First-principles data

Task: estimate the r2SCAN result for RaS₂ (space group C2/c, monoclinic) ((001) biaxial strain, ε = -1.6%) (remark: without LO-TO splitting).
Answer: top zone-centre optical mode 474 1/cm